formula; method; remark; result
S migration along the Σ5 (210)[001] symmetric tilt grain boundary in fcc Cu; PBEsol; the same calculation in r2SCAN missed its lab check; "energy penalty for substitutional occupancy by S relative to its most stable state there 0.00 eV; ΔE(S_Cu–V_Cu) vs. the lowest-energy S configuration there 0.41 eV; relative energy of the S interstitial or interstitialcy, referenced to the most stable S state there 0.29 eV"
S diffusion in bulk fcc Ag; PBEsol; the same calculation in r2SCAN missed its lab check; "energy penalty for substitutional occupancy by S relative to its most stable state there 0.00 eV; ΔE(S_Ag–V_Ag) vs. the lowest-energy S configuration there 0.77 eV; relative energy of the S interstitial or interstitialcy, referenced to the most stable S state there 1.69 eV"